First-principles data

[GGA-PBEsol] Cs3K2AgSb2 in R-3m: C33 = 38.50 GPa, C44 = 5.12 GPa, Poisson's ratio (Voigt–Reuss–Hill average) = 0.274, v_L (polycrystal) = 2.477 km/s, S-wave velocity of the polycrystalline material = 1.381 km/s, Debye temperature derived from elastic moduli = 133.8 K
[SCAN+rVV10] H2HgNCl in Pmma, no. 51, -1% [010] uniaxial strain: volume = 14.9 Å³ per atom
[optPBE-vdW] Sr4AsBiO in I4mm, no. 107: formation energy = -1.68 eV per atom
[r²SCAN] Pt7Cu in Fm-3m: formation energy = -0.08 eV per atom
[LDA] ScCu2GaO4 (scandium copper gallium oxide) in P-3m1, no. 164, at a pressure of 4 GPa: calculated minimum direct band gap = 1.658 eV
[r²SCAN+rVV10] SnPb2O4 (tin lead oxide) in P1, no. 1, (001) in-plane biaxial strain of +1.5%: strain energy = 2.672 meV/atom, average in-plane stress (σ_xx + σ_yy)/2 (tensile > 0) = 1.627 GPa
[HSE06] intermetallic Ta7Mo in Cmmm, no. 65: calculated band gap = 0.00 eV
[LDA] LaY2Sn in P4/mmm: calculated band gap = 0.00 eV
[r²SCAN+SOC] Ti6GeSi in P-6m2, no. 187: formation energy = -0.47 eV per atom
[WC] ZrOSe in P4/nmm: calculated band gap = 0.58 eV
[GGA-PBEsol] intermetallic Ti3MoAl2 in P4/mmm, no. 123, cell parameters taken from Ti3MoGa2: calculated band gap = 0.00 eV
[GGA-PBEsol] TaTiGe2Si2 in C2/m, no. 12: v_L (polycrystal) = 6.087 km/s, S-wave velocity of the polycrystalline material = 3.658 km/s, Debye temperature derived from elastic moduli = 488.1 K
[r²SCAN+D3(BJ)] copper(II) metasilicate in Pmma, no. 51, +1.5% [010] uniaxial strain (remark: not the ground state; without LO-TO splitting): top zone-centre optical mode = 1093 cm⁻¹
[PBEsol0] SrLa2TiO6 (strontium lanthanum titanium oxide) in R-3, no. 148: calculated band gap = 5.51 eV
[MACE-MPA-0 (machine-learned potential)] intermetallic Sc4RhIn in P4/mmm, no. 123: lowest optical phonon frequency at Γ (imaginary shown as negative) = 63.93 cm⁻¹
[PET-OMat-S (machine-learned potential)] In6GaP4As3 in R3m, no. 160: lowest optical phonon frequency at Γ (imaginary shown as negative) = 27.00 cm⁻¹